Formula, Case, Theory, Remark, Result
beta-Si₃N₄, "complex of a N vacancy and a Hf-on-Si substitution, charge -2, spin 1/2, on the N site with 3 Si at a mean 1.74 Å, about Cs symmetry, nucleus: N with 3 Si at 1.72 to 1.74 Å, 3.6 Å from the atom with the most spin, mean of 2 alike", HSE06, -, Np↑ − Np↓ in the atom's PAW sphere 0.013 electrons
one additional N atom incorporated in an amorphous Ru₇₂B₂₈ matrix, "no ZPVE, mean of per-cell values", RPBE on rescaled r2SCAN geometries, "not checked against measurements; a most stable site has a host atom moved to another place, and a lower one may have been missed; a learned potential made the glass", energy of solution per solute atom at the most favorable site with respect to gas-phase N₂ 0.71 eV